Within r2SCAN+rVV10, a substrate-free Hf0.5Zr0.5O2 film 6 cation layers thick, cut parallel to the (100) plane of the monoclinic P21/c crystal (ordering: alternating Hf/Zr planes, added O (as peroxide): 1 per face per cell, cell area: 27 Å²) (remark: not checked against measurements) is found to have a diagonal component of the surface stress tensor along the 5.21 Å cell edge (tension positive) of 0.51 N/m, a surface stress τ transverse to the 5.21 Å unit-cell edge (τ > 0 tensile) of -1.31 N/m and an unsigned shear surface stress along the cell's 5.21 Å side of 0.08 N/m.